| compound | system | functional | Q_Bader(Li), q = -2 [e] |
|---|---|---|---|
| tellurantimony (Sb2Te3) | Li_Sb | r²SCAN+rVV10 | 0.89 |